| crystal | case | theory | remark | isotropic ²⁹Si hyperfine parameter A_iso [MHz] | anisotropic ²⁹Si hyperfine constant b (A∥ = a + 2b) [MHz] |
|---|---|---|---|---|---|
| 4H-carborundum | vacancy–Sc defect pair (V_C–Sc_Si), 4H polytype, charge 0, spin 1/2, on the hexagonal site of C and the quasi-cubic site of Si, about Cs symmetry, nucleus: Si with 4 C at 1.88 to 1.89 Å, 6.28 Å from the atom with the most spin, mean of 2 alike | PBEsol on HSE06 geometries | the isotropic part lacks core polarization | -14.2 | -1.11 |